Crystal	Symmetry	System	Theory	Remark	Result
β-Si3N4	P63/m	O on N's site next to Si on N's site, charge 0, on the N site with 3 Si at 1.73 to 1.74 Å, atom: N with 3 Si at 1.72 to 1.75 Å, 2.8 Å from the defect	PBEsol ΔSCF on r²SCAN geometries	such values missed their lab check	core-level N 1s binding-energy shift (relative to the same site in the perfect crystal) 0.29 eV; core-level N 1s binding-energy shift (relative to the mean over N's sites in the perfect crystal) 0.38 eV
bare Pt(111)	-	O atom (in O3Ru; bonded to Ru) of the adsorbed product of the step RuO4 → RuO3* + O*, coverage 0.94 per nm²	PBEsol ΔSCF on r²SCAN+rVV10 geometries	its lab check passed, but had no case like this; the program warned about the relaxation's electronic state; the product may have lower forms	core-level O 1s binding energy (from the Fermi level, calibrated to one measured line) 529.55 eV
SiClF3* → SiClF2* + F* on the Si-terminated CoSi2(111) surface	-	-	RPBE//rev-vdW-DF2	-	energy of the transition state relative to the gas-phase reactant 1.49 eV
gas-phase reaction TeHEt → Te + C2H6	-	-	ωB97M-V//PBE0-D3(BJ)	not checked against measurements; spin-orbit coupling is treated only roughly	reaction enthalpy at 298 K 61.6 kJ/mol; Gibbs energy of reaction at 298 K and 1 bar 33 kJ/mol; Gibbs energy of reaction at 500 K and 1 bar 14 kJ/mol; Gibbs energy of reaction at 700 K and 1 bar -4 kJ/mol